Calculations on Gd-155 Moessbauer spectrometry of CdGdCsSe₃ (Cmcm, #63) with r²SCAN+rVV10 yield an isomer shift against a source in SmPd3 (Gd) of 0.53 mm/s, a quadrupole coupling (Gd) of 3.25 mm/s, a field gradient Vzz (Gd) of 7.38 ×10²¹ V/m² and a field gradient's asymmetry (Gd) of 0.47.

Calculations on ThCs₂Cl₆ (P3̄m1, #164) with r²SCAN+rVV10 shifted to the HSE06 gap yield a refractive index at 589 nm (across c) of 1.75 and a refractive index at 589 nm (along c) of 1.73.

With r²SCAN+rVV10, we obtain for KAuBr2Cl2 (C2/c) a formation energy of -1.01 eV per atom.

Calculations on olivine-type MnMgGeO₄ with HSE06 yield a computed least direct gap of 3.43 eV.

With r2SCAN, we obtain for LaNi4Pd8 (I4/mmm) a nearest neighbours (Ni–Ni) of 2.51 Å, a nearest neighbours (Ni–Pd) of 2.55 Å and a nearest neighbours (La–Pd) of 3.06 Å.

With r2SCAN, we obtain for CuNiBa₂N (P4/mmm, #123) a volume of 23.1 Å³ per atom.

With r2SCAN, we obtain for MgPdAs (F-43m) a unscreened plasma energy of free electrons of 5.93 eV, a lowest plasmon of 2.17 eV, a width of clear window above plasmon of 0.00 eV, a plasmonic quality −ε1/ε2 at 633 nm of 1.5, a sunlight absorbed by an opaque piece of 40 % and a daylight through a 10 nm film of 78 %.

Calculations on MgYbF₄ (C2/c, #15) with r2SCAN yield a states at the Fermi level per eV per atom of its element (Yb 5d) of 0.003, a states at the Fermi level per eV per atom of its element (Yb 4f) of 1.49 and a states at the Fermi level per eV per atom of its element (F 2p) of 0.002.